Simulation summary

P2TeSeS (C2/m)
functional: HSE06+D3(BJ)
calculated Eg^dir: 1.087 eV

zinc-blende ZnSe (F-43m), started as zinc blende
functional: rSCAN
calculated Eg^dir: 1.848 eV
experiment: band gap = 2.7 eV (bulk)